First-principles data

| Compound | Symmetry | System | Theory | Remark | Result |
|---|---|---|---|---|---|
| InP | F-43m | ISF lying in the (111) plane, electron concentration 10×10²⁰ cm⁻³ | r²SCAN | - | expansion normal to the fault -0.003 Å |
| 4H-SiC | P63mc | As_Si–V_C, on the C h site and the Si h site, net spin polarization 1 μB in the +2 charge state and 0 μB in the +1 charge state | HSE06 | such values missed their lab check | emission width at 0 K (electron capture at charge +2) 0.36 eV |
| clean Cu(111) | - | reaction [C8H20NSi]* + HfCp(NMe2)3 → NMe2* + [C8H20NSi]Hf(C5H5)(NMe2)2* (HfCp(NMe2)3 = (cyclopentadienyl)tris(dimethylamido)hafnium) at a full inhibitor layer of butyl(dimethylamino)dimethylsilane (bound by SiMe2(nBu)(NMe2) → SiC8H20N* + ½ H2; 1.3 per nm²), less one molecule per cell,, A = 1.48 nm² per cell | rev-vdW-DF2//r2SCAN+rVV10 | not checked against measurements; from a constrained structure, not a true saddle | transition-state energy (relative to the separated reactants) 1.71 eV; activation barrier (from the adsorbed state) 2.77 eV |
| t-phase ZrO2 (P42/nmc) with 6.25 cation % Sr filled layer by layer into adjacent cation planes stacked along [010] of the polar phase and compensating vacancies at 3.12% of the O positions | - | variable-cell relaxation to zero stress, Zr30Sr2O62 supercell | PBEsol | not checked against measurements | calculated band gap (counting any defect levels) 3.65 eV |
| a-Si2N2O | - | one H2O molecule, closest guest–host pair H···O at 1.29 Å, in one cell's bottleneck, bounded by a ring of 7 Si, 5 N and 2 O and centred 1.89 Å from the nearest atom of the glass without the guest | r2SCAN+rVV10 | a learned potential made the glass; for the intact gas, which may also react with the glass | length of the hop over the barrier 3.7 Å; largest net move of an atom of the glass in the hop over the barrier 0.2 Å; barrier of that single hop from its shallower side (at coarser settings) 2.85 eV; barrier of that single hop from its deeper side (at coarser settings) 3.53 eV |
| the reaction Ta(C2H5)Cl4* → Ta(C2H4)Cl4* + H* on Al-terminated Al3Ta(110) | - | - | harmonic transition-state theory on optB88-vdW//rev-vdW-DF2 | the same calculation in rev-vdW-DF2 missed its lab check on barriers; the barrier may be too low, as DFT didn't follow the whole path | log10 of the forward rate constant in s⁻¹ (200 °C) 6.7; log10 of the forward rate constant in s⁻¹ (300 °C) 7.7; log10 of the forward rate constant in s⁻¹ (400 °C) 8.5; log10 of the backward rate constant in s⁻¹ (300 °C, per site at unit coverages) 10.2 |
| zinc blende BAs | - | point defect P_B, net charge: +1, unpaired electrons: 1, free-carrier scattering omitted | HSE06 (partly with r2SCAN force constants) + T-matrix and Boltzmann transport | the same calculation in r2SCAN missed its lab check on dopants that give free carriers; leaves out scattering by the defect's spin or reorientation; rough, as it's largely extrapolated to long waves; rough, as its electronic state depends on the k-points | lattice thermal conductivity at 300 K (1e21 defects/cm³) 28.5 W/(m K) |
| single oxygen vacancy near the interface between (100)-oriented orthorhombic Hf0.5Zr0.5O2 and the amorphous SiO2 beneath it | - | 4.4 Å into the amorphous SiO2 from interface 1, at a site bonded to 2 Si, Fermi level at the VBM of orthorhombic Hf0.5Zr0.5O2, against O2 molecules | r²SCAN | one site in one model; not converged with the cell's size; not checked against measurements | formation energy (charge +2) -0.86 eV |
| gas-phase reaction CH3CH(CH3)NCCHNC(CH3)CH3 → CH3C(CH3)NCH + CH3CH(CH3)NC | - | - | ωB97M(2)//PBE0-D3(BJ) | not checked against measurements | reaction enthalpy at 298 K 181.5 kJ/mol |
| the (102)[010] symmetric tilt grain boundary in C11b MoSi2 | - | - | r²SCAN | not checked against measurements; a lower structure may exist | work of separation 2.83 J/m² |
| gaseous Sc(NH2) | - | name: amidoscandium | ωB97M-V//ωB97X-D3(BJ) | not a one-electron transition, so may not be a spectrum's first strong band | Sc 4s share of the orbital emptied by vertical ionization 75 %; Sc 3d share of the orbital emptied by vertical ionization 16 %; share of the orbital emptied by vertical ionization that lies outside the free atoms' occupied shells 8 %; root-mean-square radius of the orbital emptied by vertical ionization 1.9 Å |
| an isolated pair of neutral Mg and Sb atoms | - | lowest electronic state found, head-on collision, by centre-of-mass energy | scalar-relativistic LDA | not checked against measurements | distance of closest approach (at 1000 eV) 0.526 Å |
| amorphous oxide with a metal composition of In:Ga:Zn = 10:1:1 | - | O atom (bonded to 2 In, 1 Ga and 1 Zn; 2.59 Å from the defect) at interstitial H (charge -1; as H on metal; nearest metals In at 1.9 Å, In at 2.0 Å, Ga at 2.8 Å, Ga at 3.0 Å and In at 3.1 Å) | r²SCAN | not checked against measurements; a learned potential made the glass; usually not the lowest form at this charge; without the cell's charged background, about 0.2 eV higher per unit of positive charge; with the core hole its sign may differ | initial-state O 1s binding-energy shift (relative to its element's mean in the defect-free film) -0.09 eV; initial-state O 1s binding-energy shift (relative to the same atom without the defect) -0.03 eV |
| gas-phase reaction HfCl3(OiPr) → HfCl3 + OiPr | - | - | CCSD(T)//PBE0-D3(BJ) | not checked against measurements | bond dissociation enthalpy at 298 K 537.9 kJ/mol |
| gas-phase reaction MoO2Br2 + Si(OSiH3)3 → MoOBr2 + Si(O)(OSiH3)3 | - | second reactant: a molecular model of an E′ centre, which is a threefold Si with an unpaired electron; surface modeled: silica | ωB97X-D3(BJ) | - | Mo-O distance (reacting bond in the first reactant) 1.66 Å; Mo-O Mayer bond order (reacting bond in the first reactant) 2.00; Hirshfeld charge on the Mo in the first reactant 0.83 e |
| the reaction SiBr3I* → SiBr3* + I* on Si-terminated NbSi2(10-12) | - | - | harmonic transition-state theory on RPBE//rev-vdW-DF2 | the reactant is unbound in this method, so this means little | log10 of the forward rate constant in s⁻¹ (200 °C) 10.8; log10 of the forward rate constant in s⁻¹ (300 °C) 11.1; log10 of the forward rate constant in s⁻¹ (400 °C) 11.4 |